Simulation summary

Crystal; Case; Method; Remark; Al-H bond length in the transition state (breaking bond) [Å]; Magnitude of the TS imaginary frequency with the slab atoms held fixed [1/cm]; net Bader charge on the adsorbate in the activated complex [e]; ZPE correction to the forward barrier [eV]
AlHCl2* → AlCl2* + H* on the Al-terminated NiAl(100) surface; -; rev-vdW-DF2; -; 3.02; 45; -1.48; -0.02
AlBr–H bond-breaking step AlHBr* → AlBr* + H* on Al-terminated D023-ZrAl3(110); -; rev-vdW-DF2; -; 3.21; 277; -0.95; -0.06
AlH(CH2CHCH2)* → Al(CH2CHCH2)* + H* on the Al-terminated Ni2Al3(10-11) surface; -; rev-vdW-DF2; -; 3.01; 392; -1.90; -0.05
reaction AlH2(Me-amd)* → AlH(Me-amd)* + H* on Al/Ru-terminated RuAl(110); Me-amd: N,N'-dimethylacetamidinate; rev-vdW-DF2; -; 2.46; 414; 0.66; -0.05
the reaction AlH2(hfac)* → AlH(hfac)* + H* on Al/Cu-terminated θ-CuAl2(101); hfac: hexafluoroacetylacetonate; rev-vdW-DF2; the barrier may be too low, as DFT didn't follow the whole path; 2.12; 134; -1.35; -0.05